r2SCAN+rVV10//rev-vdW-DF2 gives CH<sub>3</sub>C(CH)C(CH<sub>3</sub>)CHO* → CH<sub>3</sub>C(C)C(CH<sub>3</sub>)CHO* + H* on Ru(10-15) (remark: the same calculation in rev-vdW-DF2 missed its lab check) an activation barrier from the adsorbed reactant of 0.08 eV. RPBE//rev-vdW-DF2 predicts that SiH<sub>2</sub>OH* → SiH<sub>2</sub>* + OH* on Mo(111) has an activation barrier from the adsorbed reactant of 0.50 eV. rev-vdW-DF2 gives the reaction Rh(MeCp)(chd)* → Rh(cyclo[CH2CHCHCHCHCH])(MeCp)* + H* on Rh(111) (chd: 1,3-cyclohexadiene) (remark: this method missed its lab check) an activation barrier from the adsorbed reactant of 0.72 eV and an energy of the transition state relative to the gas-phase reactant of -0.63 eV.